First-principles data

| Formula | Space group | Case | Theory | Result |
|---|---|---|---|---|
| NbPd2Al | #123 | P = 8 GPa | MACE-MPA-0 (machine-learned potential) | cell volume per atom 14.6 A^3/atom |
| AlGa3P4 | P3m1 | +5.4% shear strain between [0001] and [1-100] | r2SCAN0 | calculated VBM–CBM gap 2.84 eV |
| CsI2 | C2/m | -1% biaxial strain in the (100) plane | TASK | calculated VBM–CBM gap 2.11 eV |
| zinc-blende MgSe | #216 | biaxially strained by +2.25% in the (111) plane | PBEsol+D3(BJ) | cell volume per atom 25.9 A^3/atom |